Calculated properties

When Cs4Bi2CdCl12 [R-3m, #166] is calculated with r2SCAN+rVV10, the mh* (ab plane) is 1.4 m_e and the effective mass of holes in the c direction is 1.6 m_e.
We ran r2SCAN+rVV10 on RbLiScBr5 [C2/c, #15] and found that its hole mass along the b-axis is 3.3 m_e, its hole effective mass along [100] is 3.7 m_e and its hole effective mass perpendicular to the ab plane is 7.1 m_e.
When YCrPaO6 [P312, #149] is calculated with r2SCAN meta-GGA, the mh* (ab plane) is 6.7 m_e and the effective mass of holes in the c direction is 24 m_e.
When CdPH [Ama2] is calculated with r2SCAN meta-GGA, the hole effective mass along [100] is 0.14 m_e, the hole mass along the b-axis is 1.1 m_e and the effective mass of holes in the c direction is 1.1 m_e.
We ran r2SCAN+U on V2(PO4)3 [P-1, #2] and found that its effective hole mass 15° away from the [1−10] direction is 16 m_e and its effective hole mass 14° away from the [01−1] direction is 33 m_e.
We ran r2SCAN meta-GGA on K2Be2O3 [P21/c] and found that its hole eff. mass (2° from c) is 1.2 m_e, its hole mass along the b-axis is 3.6 m_e and its hole effective mass at 2 degrees from the direction perpendicular to the bc plane is 5.7 m_e.
We ran r2SCAN+U on NaLiMn(CO3)(PO4) [P21, #4] and found that its hole mass along the b-axis is 3.2 m_e and its hole effective mass at 2 degrees from the direction perpendicular to the bc plane is 16 m_e.
We ran r2SCAN meta-GGA on Sr2CaTi3O9 [Fmm2, #42] and found that its effective mass of holes in the c direction is 1.2 m_e, its hole effective mass along [100] is 2.8 m_e and its hole mass along the b-axis is 3.4 m_e.
When CdB2O2(OH)4 [C2/c, #15] is calculated with r2SCAN meta-GGA, the hole mass 11° off the a-axis is 0.78 m_e, the hole mass along the b-axis is 2.1 m_e and the effective mass of holes at 11° to the ab-plane normal is 4.1 m_e.
When ytterbium(II) iodide (YbI2) [P-3m1, #164] is calculated with r2SCAN+rVV10, the mh* (ab plane) is 27 m_e.
When Sr2Ni(BO3)2 [C2/m, #12] is calculated with r2SCAN+U, the hole mass along the b-axis is 1.2 m_e, the hole effective mass along [100] is 4.2 m_e and the hole effective mass perpendicular to the ab plane is 26 m_e.
We ran r2SCAN meta-GGA on VMo2S4 [C2/c] and found that its effective mass of holes at 12° to the ab-plane normal is 1.1 m_e, its hole mass along the b-axis is 1.2 m_e and its hole mass 12° off the a-axis is 5.9 m_e.
We ran r2SCAN meta-GGA on Li8OBr3Cl3 [R-3m, #166] and found that its mh* (ab plane) is 1.3 m_e and its effective mass of holes in the c direction is 4.8 m_e.
We ran r2SCAN meta-GGA on CsLiOs2O8 [C2/m, #12] and found that its effective hole mass 9° away from the [101] direction is 24 m_e and its hole mass along the b-axis is 25 m_e.
When RbTiNbO5 [Pnma, #62] is calculated with r2SCAN meta-GGA, the hole mass along the b-axis is 2.9 m_e and the hole effective mass along [100] is 10 m_e.
When Ba2CaPuO6 [C2/m, #12] is calculated with r2SCAN meta-GGA, the effective mass of holes at 19° to the ab-plane normal is 2.9 m_e and the hole mass along the b-axis is 5.6 m_e.